Calculated properties

Pb3Sn (space group P63/mmc), (0001) surface, 8.5 Å film / PW91 / density of electronic states g(E) within roughly 0.2 eV on either side of the Fermi level: 0.906 states/eV per atom
Ba2HfO4 (space group I4/mmm) / HSE06@PBE / calculated largest gap near EF: 5.014 eV / calculated energy of the lowest unoccupied state relative to the highest occupied state: 5.014 eV
NaBiTi2O6 (space group C2/m) / PBE / avg. NN distance (Ti): 1.738 Å
AuBr (space group P42/ncm), sheet, 5 layers / LDA / E_vac − E_CBM: 4.13 eV
BaSrPbHfO6 (space group F-43m) / MACE-MPA-0 (machine-learned potential) / V/N: 15.2 Å^3/atom
Pb2CGe (space group R3m), (11-20) surface, 8.2 Å film / LDA / calculated electronic band gap: 0.00 eV
SiGe3C4 (space group P-43m) / PBEsol / calculated largest gap near EF: 1.650 eV / calculated energy of the lowest unoccupied state relative to the highest occupied state: 1.650 eV
In2GaN2As (space group C2), substitutional Se on the N site (next to 2 Ga and 2 In), 1/10 substitution / PBEsol / density of electronic states g(E) within roughly 0.4 eV on either side of the Fermi level: 0.128 states/eV per atom